CrAg8 (I4/mmm, No. 139)
functional: PBEsol
remark: without LO-TO splitting
ω_max(Γ): 186 1/cm

full-Heusler HfPd2Sn, -0.8% biaxial strain parallel to (001)
functional: SevenNet-l3i5 (machine-learned potential)
remark: without LO-TO splitting
ω_max(Γ): 148 1/cm

InCu2Sn4 (R-3m, No. 166), -1% biaxial strain parallel to (11-20)
functional: PET-OMAD-S (machine-learned potential)
remark: without LO-TO splitting
ω_max(Γ): 165 1/cm

VRu (P4/mmm, No. 123)
functional: PBEsol
remark: without LO-TO splitting
ω_max(Γ): 85 1/cm